DFT results

## Li7P3S11 (space group P-1)
r2SCAN shifted to the HSE06 gap results
threshold energy for direct absorption of 1 per micrometer: 3.96 eV
theoretical onset energy in excess of the band gap Eg: 0.25 eV
threshold energy for direct absorption of 10 per micrometer: 4.53 eV
direct absorption coefficient at 589 nm: 0.00 per μm
photovoltaic efficiency limit of a 0.5 μm film from direct optical transitions: 0.1 %

## Na2Lu(CO3)2F (space group C2/c, no. 15)
r2SCAN shifted to the HSE06 gap results
threshold energy for direct absorption of 1 per micrometer: 6.96 eV
theoretical onset energy in excess of the band gap Eg: 0.14 eV
threshold energy for direct absorption of 10 per micrometer: 8.26 eV
direct absorption coefficient at 589 nm: 0.00 per μm
photovoltaic efficiency limit of a 0.5 μm film from direct optical transitions: 0.0 %

## RbPbBr3 (space group Pnma)
r2SCAN shifted to the HSE06 gap + SOC results
threshold energy for direct absorption of 1 per micrometer: 3.23 eV
theoretical onset energy in excess of the band gap Eg: 0.13 eV
threshold energy for direct absorption of 10 per micrometer: 3.75 eV
direct absorption coefficient at 589 nm: 0.00 per μm
photovoltaic efficiency limit of a 0.5 μm film from direct optical transitions: 2.5 %

## C7H5NOS (space group P-1, no. 2)
r2SCAN+rVV10 shifted to the HSE06 gap results
threshold energy for direct absorption of 1 per micrometer: 3.68 eV
theoretical onset energy in excess of the band gap Eg: 0.02 eV
threshold energy for direct absorption of 10 per micrometer: 3.93 eV
direct absorption coefficient at 589 nm: 0.00 per μm
photovoltaic efficiency limit of a 0.5 μm film from direct optical transitions: 0.6 %

## Li3Tb2SbS6 (space group C2/m)
r2SCAN shifted to the HSE06 gap results
remark: 4f levels left out
threshold energy for direct absorption of 1 per micrometer: 3.13 eV
theoretical onset energy in excess of the band gap Eg: 0.56 eV
threshold energy for direct absorption of 10 per micrometer: 3.26 eV
direct absorption coefficient at 589 nm: 0.00 per μm
photovoltaic efficiency limit of a 0.5 μm film from direct optical transitions: 3.1 %

## clinopyroxene SrCoGe2O6
r2SCAN+U shifted to the HSE06 gap results
threshold energy for direct absorption of 1 per micrometer: 4.43 eV
theoretical onset energy in excess of the band gap Eg: 0.88 eV
threshold energy for direct absorption of 10 per micrometer: 5.32 eV
direct absorption coefficient at 589 nm: 0.00 per μm
photovoltaic efficiency limit of a 0.5 μm film from direct optical transitions: 0.1 %

## C2H8Cl3CuN (space group C2/c, no. 15)
r2SCAN+rVV10 shifted to the HSE06 gap results
threshold energy for direct absorption of 1 per micrometer: 3.01 eV
theoretical onset energy in excess of the band gap Eg: 0.13 eV
threshold energy for direct absorption of 10 per micrometer: 3.13 eV
direct absorption coefficient at 589 nm: 0.00 per μm
photovoltaic efficiency limit of a 0.5 μm film from direct optical transitions: 4.6 %

## K2Ga2As2O7 (space group P-3m1, no. 164)
r2SCAN shifted to the HSE06 gap results
threshold energy for direct absorption of 1 per micrometer: 5.60 eV
theoretical onset energy in excess of the band gap Eg: 0.11 eV
threshold energy for direct absorption of 10 per micrometer: 5.65 eV
direct absorption coefficient at 589 nm: 0.00 per μm
photovoltaic efficiency limit of a 0.5 μm film from direct optical transitions: 0.0 %

## C16H30Si2 (space group P-1, no. 2)
r2SCAN+rVV10 shifted to the HSE06 gap results
threshold energy for direct absorption of 1 per micrometer: 4.94 eV
theoretical onset energy in excess of the band gap Eg: 0.09 eV
threshold energy for direct absorption of 10 per micrometer: 4.99 eV
direct absorption coefficient at 589 nm: 0.00 per μm
photovoltaic efficiency limit of a 0.5 μm film from direct optical transitions: 0.0 %

## C6H6CuN8O4 (space group P21/c, no. 14)
r2SCAN+rVV10 shifted to the HSE06 gap results
threshold energy for direct absorption of 1 per micrometer: 4.75 eV
theoretical onset energy in excess of the band gap Eg: 0.51 eV
threshold energy for direct absorption of 10 per micrometer: 5.50 eV
direct absorption coefficient at 589 nm: 0.00 per μm
photovoltaic efficiency limit of a 0.5 μm film from direct optical transitions: 0.0 %

## K3Tl3GeBr8 (space group R-3m, no. 166)
r2SCAN+rVV10 shifted to the HSE06 gap results
threshold energy for direct absorption of 1 per micrometer: 3.88 eV
theoretical onset energy in excess of the band gap Eg: 0.05 eV
threshold energy for direct absorption of 10 per micrometer: 4.51 eV
direct absorption coefficient at 589 nm: 0.00 per μm
photovoltaic efficiency limit of a 0.5 μm film from direct optical transitions: 0.1 %

## ordered Ba0.25Sr0.5Ca0.25S (space group P2/m, no. 10)
r2SCAN+rVV10 shifted to the HSE06 gap results
threshold energy for direct absorption of 1 per micrometer: 3.57 eV
theoretical onset energy in excess of the band gap Eg: 0.30 eV
threshold energy for direct absorption of 10 per micrometer: 3.94 eV
direct absorption coefficient at 589 nm: 0.00 per μm
photovoltaic efficiency limit of a 0.5 μm film from direct optical transitions: 1.2 %